Calculated properties

## HgRh2Se4 [Fd-3m], Hg_i center
r²SCAN with HSE06 band edges results
(+/0) CTL above the VBM: 0.58 eV
(+/0) CTL below the CBM: 0.37 eV

## quartz (silicon(IV) oxide) [P3221], F_i–C_Si center
PBE0 results
remark: C_Si–F_i(+1) can rearrange into a lower defect; C_Si–F_i(0) can rearrange into a lower defect; C_Si–F_i can rearrange into a lower defect
(+/0) CTL above the VBM: 2.10 eV

## orthorhombic-II hafnium dioxide, Hf_i center
HSE06 results
(4+/3+) CTL above the VBM: 2.73 eV
(4+/3+) CTL below the CBM: 2.25 eV
(3+/2+) CTL above the VBM: 2.95 eV
(3+/2+) CTL below the CBM: 2.03 eV

## CuAu-ordered GaAlN2 [P-4m2], H_i center
DD-RSH-CAM results
(+/-) CTL above the VBM: 3.46 eV
(+/-) CTL below the CBM: 1.34 eV

## In3(PO4)2 [I-43d], Cl_O center, 48e site (0.04, 0.38, 0.13)
r²SCAN with HSE06 band edges results
(+/-) CTL above the VBM: 2.89 eV
(+/-) CTL below the CBM: 1.59 eV

## hexagonal trilithium phosphide [P63/mmc], C_P center
HSE06 results
(+/0) CTL above the VBM: 0.25 eV
(+/0) CTL below the CBM: 1.05 eV
(0/-) CTL above the VBM: 0.89 eV
(0/-) CTL below the CBM: 0.41 eV

## Nb3SBr7 [P3m1], V_S center
r²SCAN+rVV10 with HSE06 band edges results
(+/0) CTL above the VBM: 0.48 eV
(+/0) CTL below the CBM: 1.12 eV

## tetragonal yttrium orthoniobate, Mg_Y center
HSE06 results
(2+/+) CTL above the VBM: 0.82 eV
(2+/+) CTL below the CBM: 4.63 eV
(+/-) CTL above the VBM: 1.19 eV
(+/-) CTL below the CBM: 4.27 eV

## LiNbO3-type MgTiO3 [R3c], interstitial O
HSE06 results
remark: further charges may be stable
(0/2-) CTL above the VBM: 3.12 eV
(0/2-) CTL below the CBM: 1.99 eV

## Ca3AlP3 [Pnma], Al vacancy
r²SCAN with HSE06 band edges results
remark: further charges may be stable
(3+/2+) CTL above the VBM: 0.40 eV
(3+/2+) CTL below the CBM: 1.16 eV
(2+/2-) CTL above the VBM: 0.58 eV
(2+/2-) CTL below the CBM: 0.98 eV
(2-/3-) CTL above the VBM: 0.87 eV
(2-/3-) CTL below the CBM: 0.69 eV

## BaSrO2 [R-3m], Cl_O center
HSE06 results
(+/0) CTL above the VBM: 4.00 eV
(+/0) CTL below the CBM: 0.00 eV

## BeCdGe2P4 [I-4], Al_Ge center, Wyckoff site 2b, x = 0, y = 0, z = 0.5
HSE06 results
(0/-) CTL above the VBM: 0.04 eV
(0/-) CTL below the CBM: 1.68 eV